Simulation summary

HSE06-D3(BJ)//r²SCAN+rVV10 run on clean (11-20) face of GaN, neutral S atom on N's site, 1.14 nm² cell (remark: r2SCAN+rVV10 missed its lab check; its electronic state is in doubt; may include the trapping of the dopant's carrier) finished: segregation energy to the first atomic layer from the fifth (negative values favor segregation) = -2.67 eV, E_seg (atomic layer 5 → 2, negative = favorable) = -1.24 eV, energy of segregation to atomic layer 3 from atomic layer 5 (negative values favor segregation) = -0.61 eV, segregation energy from the fifth atomic layer to the fourth atomic layer (negative if favourable) = -0.35 eV